Calculated properties

MgCuP (space group Pnma) by r2SCAN+rVV10 -> mean effective mass m* of the heavier charge carrier 0.37 m_e